Calculated properties

When TlLuSe2 [P6_3/mmc] is calculated with HSE, the theoretical E_gap is 1.34 eV.

We ran r²SCAN on BaAlF5 [P2_1/m] and found that its theoretical E_gap is 8.16 eV.

We ran HSE on K2AgAsSe4 [I-42m] and found that its theoretical E_gap is 1.47 eV.

When antiperovskite Sr3SnO is calculated with GGA-PBE, the theoretical E_gap is 0.00 eV.

We ran r²SCAN on W5SiB2 [I4/mcm] and found that its theoretical E_gap is 0.00 eV. Measurements on W5SiB2 (I4/mcm) find a band gap of 0 eV (Mo5SiB2 type (T2), a metal, no gap).

When W7In [P4/mmm] (treated as non-magnetic) is calculated with r²SCAN, the theoretical E_gap is 0.00 eV.

When B7C10N3 [P-4m2] is calculated with r²SCAN, the theoretical E_gap is 0.00 eV.

We ran r²SCAN on Cs2TlSbI6 [C2/m] and found that its theoretical E_gap is 1.36 eV.

When K3NiO2(O2) [P-1] is calculated with r²SCAN+U, the theoretical E_gap is 0.00 eV.

When La6CoInSi [Immm] is calculated with r²SCAN, the theoretical E_gap is 0.00 eV.

We ran HSE on SrWO4 [P6_222] and found that its theoretical E_gap is 6.25 eV.

We ran HSE on NaSr2LaTe4 [Pm] and found that its theoretical E_gap is 1.38 eV.